Computed values

underdense amorphous InGaZnO<sub>4</sub> of density 4.75 g/cm³, O vacancy (charge +1; the missing O was bonded to 3 In; nearest metals In at 2.0 Å, In at 2.2 Å, In at 2.3 Å, Ga at 3.3 Å and Ga at 3.7 Å); hybrid DFT (HSE06) (remark: not checked against measurements; a learned potential made the glass); energy above the average of the two neighbouring charge states (positive values indicate a form that is never stable): 0.42 eV
heavily Sb-doped ZnO (P6₃mc) at a doping level of 8.8×10²⁰ cm⁻³ (2.08% of Zn replaced), periodic dopant array, charge state q = 0, cell fixed to the undoped r2SCAN lattice, local symmetry 3m, no SOC; DFT (r2SCAN) (remark: the same calculation in HSE06 missed its lab check; another form is close in energy, and other methods may prefer it); theoretical E<sub>g</sub>(doped) − E<sub>g</sub>(undoped), taken between host-like band edges: 0.309 eV
aluminium nitride, N interstitial, charge +1, spin 1, about Cs symmetry, nucleus: Al with 4 N at 1.87 to 1.90 Å, 4.46 Å from the atom with the most spin, mean of 2 alike; r2SCAN on HSE06 geometries; ²⁷Al quadrupolar coupling constant: -2.72 MHz; Voronoi spin population of the atom: 0.004 electrons
a-SiO<sub>2</sub> surface, OH coverage 4.1 nm⁻², etch step (*O)SiF3 + H2O(g) → *OH + SiF3(OH)(g) (H2O breaking the last Si-O back bond; once the site has reacted with 2 HF), starting geometry around one Si atom: Si-F bonds of 1.57, 1.57 and 1.57 Å, Si-O bond of 1.59 Å, in a cell of 1.45 nm²; transition-state theory on r2SCAN+rVV10 (remark: this method missed its lab check on barriers; one patch of a glass that a learned potential made; one site of one small amorphous model; the surface is metastable, as it has a lower form); log10 of the reaction rate per free site (s⁻¹) from the gas at 1 Torr and 250 °C: -4.2; log10 of the reaction rate per free site (s⁻¹) from the gas at 1 Torr and 600 °C: -2.0; log10 of the rate constant (s⁻¹) from the adsorbed state at 25 °C: -10.8; log10 of the rate constant (s⁻¹) from the adsorbed state at 250 °C: -1.1; log10 of the rate constant (s⁻¹) from the adsorbed state at 600 °C: 4.0
MgF<sub>2</sub>(s) (space group P42/mnm), etch reaction MgF2(s) + Hacac(g) → MgF(acac)(g) + HF(g); r2SCAN+rVV10; net reaction energy per atom removed: 3.50 eV
cleavage of hydrogen from surface-bound CH<sub>2</sub>C(CH<sub>2</sub>)N, with CH<sub>2</sub>C(CH)N and H both staying adsorbed, on θ-CuAl<sub>2</sub>(001) terminated by aluminum; optB88-vdW//rev-vdW-DF2 (remark: the same calculation in rev-vdW-DF2 missed its lab check; the surface itself rearranges); activation barrier relative to the adsorbed reactant: 1.98 eV
bare monoclinic HfO2(-111), reaction Hf* + Hhfac(g) → Hf(hfac)* + H* (on O) at a top Hf atom (originally bonded to 6 O), 1.31 nm² cell; RPBE//r2SCAN+rVV10 (remark: not checked against measurements); ΔE of ligand uptake: -0.86 eV
unimolecular decomposition of CoF<sub>4</sub>(g) to CoF<sub>3</sub>(g) and F(g); PBE0-D3(BJ)//ωB97X-D3(BJ) (remark: not checked against measurements); bond dissociation energy D_0: 1.71 eV
one added water molecule (whole or as two hydroxyls) in amorphous Ga-Zn oxide (Ga:Zn = 1:1), charge 0, as two hydroxyls, with O bonded to Ga at 1.85 Å, Zn at 1.99 Å, Zn at 2.49 Å, and O bonded to Ga at 1.98 Å, Zn at 2.01 Å, Zn at 2.09 Å; DFT (r2SCAN) (remark: a learned potential made the glass); ω<sub>max</sub> of the defect (harmonic, host fixed): 3660 1/cm; mean atoms-in-molecules (AIM) charge of that oxygen: -1.31 e
amorphous silicon oxycarbide with 9% C and no H (modelled as Si42C10O64), reaction Si-C + NH3 → Si-NH2 + H-C of one molecule with one Si-C bond, at one 1.97 Å bond picked as typical, with the attacked Si bonded to 3 O and 1 C, and the leaving C to 4 Si at angles of 100°, 110° and 111° to the bond; r2SCAN+rVV10 (remark: the glass is a bond-switching model; rough, as the saddle's unstable mode wasn't resolved); ZPE of the transition state minus that of the free gas and the empty glass: 0.20 eV
gas-phase reaction Co(iPr-amd)2 → Co(CH3CH(CH3)NC(CH3)NCHCH3)(iPr-amd) + CH3, iPr-amd: N,N'-diisopropylacetamidinate; ωB97M-V//PBE0-D3(BJ) (remark: not checked against measurements; spin-contaminated; a ground state's spin is unsure); reaction enthalpy at 298 K: 308.0 kJ/mol
bond-breaking step that turns adsorbed C<sub>2</sub>H<sub>5</sub> into adsorbed CH<sub>3</sub>CH plus hydrogen adatom on Si/Ti-terminated Ti<sub>5</sub>Si<sub>3</sub>(0001); RPBE//rev-vdW-DF2 (remark: not checked against measurements; its magnetic state may differ from rev-vdW-DF2's; the program warned about an electronic state); reaction energy with each species adsorbed separately: -0.59 eV
the gas-phase reaction RuCl3 + H2 → RuHCl2 + HCl; ωB97M(2)//PBE0-D3(BJ) (remark: not checked against measurements); reaction enthalpy at 298 K: 12.2 kJ/mol
BPSG with an atomic ratio B:P:Si = 3:2:14 (modeled as Si<sub>28</sub>B<sub>6</sub>P<sub>4</sub>O<sub>75</sub>), reaction B-O + HF → B-F + H-O of one molecule with one B-O bond, one typical 1.36 Å bond, attacked B coordination: 3 O, leaving O coordination: 1 B + 1 Si, angle at leaving O: 124°, molecule adjacent, before reaction; r2SCAN+rVV10 (remark: the glass is a bond-switching model); net Bader charge of the boron atom under attack: 2.43 e; q<sub>Bader</sub>(leaving O): -1.62 e; net atomic charge of the molecule's F from Bader analysis: -0.79 e; AIM charge on the hydrogen atom being transferred: 0.76 e
GaN (wurtzite), La content 8.33% of cation sites, (0001) film, biaxial strain ε = +3%, one quasi-random cation arrangement in a Ga<sub>44</sub>La<sub>4</sub>N<sub>48</sub> cell; DFT-PBEsol (remark: not checked against measurements); a-axis lattice parameter: 3.350 angstrom; c-axis length: 5.158 angstrom
substitutional point defect P_B in an unsupported h-BN monolayer; rev-vdW-DF2; q at E<sub>F</sub> = E<sub>VBM</sub> + E<sub>g</sub>/2: 0.00 e
amorphous TiO<sub>2</sub> surface bearing 4.1 OH groups per nm², reaction O-H* + Ru(EtCp)(NC4H4) → O-Ru(NC4H4)* + EtCpH (Ru(EtCp)(NC4H4) = (ethylcyclopentadienyl)(pyrrolyl)ruthenium), A = 1.46 nm² per cell; optB88-vdW//r2SCAN+rVV10 (remark: r2SCAN+rVV10 missed its lab check on barriers; one patch of a glass that a learned potential made; the saddle may be that of another motion); transition-state energy relative to the adsorbed state: 1.84 eV; energy of the transition state with respect to the separated reactants: -0.01 eV
AlN (wurtzite), La content 8.33% of cation sites, fully relaxed, single Al<sub>44</sub>La<sub>4</sub>N<sub>48</sub> SQS; DFT (r2SCAN) (remark: the same calculation in r2SCAN+rVV10 missed its lab check); thickness-extensional coupling factor squared, k_t²: 5.9 %
CH<sub>3</sub>C(CH<sub>2</sub>)(CH<sub>3</sub>)NH<sub>2</sub> adsorbed on the Ru(0001) surface; RPBE//rev-vdW-DF2 (remark: the same calculation in rev-vdW-DF2 missed its lab check); formation energy (gas-phase references: CH<sub>4</sub>, NH<sub>3</sub>, H<sub>2</sub>): 3.55 eV
rearranged form of fluorinated β-Ga2O3(010), with terminal F and bridging F, recoil ejection of F from the surface, 5.731 eV F recoil perpendicular to and away from the surface, outermost site, 1 F–Ga surface bond, cell area 1.37 nm², 0 K, one run; r2SCAN molecular dynamics; magnetisation integrated within the F's atomic spheres at t = 7.49 fs: 0.00 μ_B; magnetisation integrated within the F's atomic spheres at t = 17.21 fs: 0.00 μ_B; magnetisation integrated within the F's atomic spheres at t = 31 fs: 0.55 μ_B; magnetisation integrated within the F's atomic spheres at t = 48.72 fs: 0.67 μ_B; magnetisation integrated within the F's atomic spheres at t = 69.72 fs: 0.76 μ_B
aqueous-phase attack of H2O on the oxide of SiGe (modeled by the Si(OH)<sub>3</sub>-OGe(OH)<sub>3</sub> cluster) with rupture of the Si–O bond, in pure water, 3 extra waters treated explicitly, associative pathway other than the most favorable one found; ωB97M-V/C-PCM//B3LYP-D4 (remark: this method missed its lab check); Gibbs energy of activation at 25 °C taken as the largest increase from the reactants or any preceding minimum: 89.4 kJ/mol
gas-phase ion-pair formation e⁻ + Zn(NHMe)2 → Zn(NHMe)⁻ + NHMe⁺ (rearranged) + e⁻; B2GP-PLYP-D3(BJ)//ωB97X-D3(BJ) (remark: not checked against measurements); thermochemical threshold at 0 K: 8.00 eV
beta-carborundum, La at the C position; DD-RSH-CAM (remark: this charge state isn't settled); La–Si nearest-neighbour bond length for charge +2: 2.54 angstrom; La dopant offset from the lattice site at q = +2: 0.83 angstrom; La–C nearest-neighbour bond length for charge +1: 2.54 angstrom; La dopant offset from the lattice site at q = +1: 0.82 angstrom; La–C nearest-neighbour bond length for charge 0: 2.53 angstrom; La dopant offset from the lattice site at q = 0: 0.82 angstrom
Pca2₁ ZrO<sub>2</sub> with 12.5% Sb on cation sites, compensated by vacancies on 3.12% of O sites, cell and ions relaxed to zero stress, single Zr<sub>28</sub>Sb<sub>4</sub>O<sub>62</sub> SQS cell, single-domain state, 1 along the long axis, 3 along P measured from the fluorite phase; DFT (LDA) (remark: not checked against measurements); elastic modulus C11: 315 GPa; elastic modulus C22: 324 GPa; elastic modulus C33: 327 GPa; elastic modulus C23: 120 GPa; elastic modulus C13: 112 GPa; elastic modulus C12: 135 GPa
the gas-phase reaction GeH → Ge + H; PBE0-D3(BJ); ΔH<sub>diss</sub>(298 K) of the bond: 263.4 kJ/mol; entropy of reaction, ΔS<sub>rxn</sub> (T = 298 K, P = 1 bar): 77 J/(mol K)
L11 PtCu; hybrid DFT (HSE06) (remark: not checked against measurements); total Fermi surface area, summed over both spins: 36.3 Å⁻²; v<sub>F</sub> (Fermi-surface average): 10.8 ×10⁵ m/s; density of states at the Fermi level: 0.291 states/(eV atom)
B-Ta2O5 (space group C2/c), W on Ta's site, in the growth that favours it most, with chemical potentials relative to the elements of 0 eV for W and -2.79 eV for Ta; r2SCAN with HSE06 band edges (remark: not checked against measurements); energy of formation for net charge +1 with the electron chemical potential at the VBM: -2.94 eV; energy of formation for net charge 0 with the electron chemical potential at the VBM: 0.70 eV; energy of formation for net charge -1 with the electron chemical potential at the VBM: 4.73 eV; energy of formation for net charge -2 with the electron chemical potential at the VBM: 8.97 eV; energy of formation for net charge -3 with the electron chemical potential at the VBM: 13.52 eV; formation energy with the Fermi level at midgap: -0.56 eV
AlH<sub>3</sub>(N(CH<sub>3</sub>)<sub>3</sub>)* → AlH<sub>2</sub>(N(CH<sub>3</sub>)<sub>3</sub>)* + H* on Co(0001); harmonic transition-state theory on r2SCAN+rVV10//rev-vdW-DF2 (remark: the same calculation in rev-vdW-DF2 missed its lab check on barriers; it probably has a faster way to split); log10 of the reverse rate constant in s⁻¹ at 300 °C, per site at unit coverages: 11.8; base-10 logarithm of the reactive sticking coefficient at 300 °C: 0.0
β-trisilicon tetranitride (space group P6<sub>3</sub>/m), As at the N position, charge +1, spin 1/2, on the N site with 3 Si at a mean 1.73 Å, about C3h symmetry, nucleus: N with 3 Si at 1.77 Å, 2.79 Å from the atom with the most spin, mean of 2 alike; hybrid DFT (HSE06) (remark: this charge is never the stable one); smallest-magnitude principal value of the ¹⁴N hyperfine tensor: 13.3 MHz; ¹⁴N A-tensor eigenvalue of intermediate magnitude: 13.3 MHz; A(¹⁴N) principal value (largest in magnitude): 31.5 MHz; core contribution to A<sub>iso</sub>(¹⁴N): -5.85 MHz
reaction MoH2Cp2* → MoHCp2* + H* on Mo/N-terminated β-Mo2N(001); optB88-vdW//rev-vdW-DF2 (remark: the same calculation in rev-vdW-DF2 missed its lab check; it probably has a faster way to split); activation barrier relative to the adsorbed reactant: 0.46 eV; energy of the activated complex relative to the reactant in the gas phase: -3.35 eV
HfF<sub>4</sub>(100) slab, reaction Hf(acac)2* + F* + Hacac(g) → Hf(acac)3* + HF(g) at a top Hf atom (originally bonded to 6 F), surface area of 1.52 nm² per cell; RPBE//r2SCAN+rVV10 (remark: not checked against measurements; a state may be metastable); ΔE of ligand uptake: 2.43 eV
gaseous Os(OH)3, name: trihydroxoosmium; binary-encounter-Bethe (BEB) theory on Hartree-Fock orbitals with an ωB97M-V threshold (remark: not checked against measurements; Hartree-Fock's electronic state may differ from DFT's); ionization rate constant K<sub>iz</sub> for Maxwellian electrons at T<sub>e</sub> = 2 eV: 2.9e-16 m³/s; ionization rate constant K<sub>iz</sub> for Maxwellian electrons at T<sub>e</sub> = 3 eV: 2.1e-15 m³/s; ionization rate constant K<sub>iz</sub> for Maxwellian electrons at T<sub>e</sub> = 5 eV: 1.3e-14 m³/s; ionization rate constant K<sub>iz</sub> for Maxwellian electrons at T<sub>e</sub> = 10 eV: 6.7e-14 m³/s